Computed values

formula	method	remark	E<sub>b</sub> of the adatom relative to the free atom (negative = bound) [eV]
isolated W adatom on Cu(100) with 25% Si in the top layer	r2SCAN+rVV10	this method missed its lab check on metal adatoms; the adatom is metastable, as it's lower once it enters or rearranges the surface; functionals disagree on its spin; the added element's arrangement is assumed	-3.704